Calculated properties

PET-MAD-S 1.6 (machine-learned potential) run on CeMg2Si2-type BaPd2As2 (remark: without LO-TO splitting) finished: highest phonon wavenumber at q = 0 (without LO–TO splitting) = 208 cm-1
r²SCAN run on TiCuB (space group P-3m1), constrained to the TiAuB lattice finished: average DOS within approximately ±0.2 eV of the Fermi level = 0.564 states/eV per atom, Drude plasma energy ħω_p averaged over directions = 2.381 eV, free-carrier plasma energy in the ab plane = 2.433 eV, ħω_p,c = 2.273 eV, mean ρ_0 × λ over crystal directions = 20.19 10⁻¹⁶ Ω m², bulk resistivity × MFP, basal plane = 19.36 10⁻¹⁶ Ω m²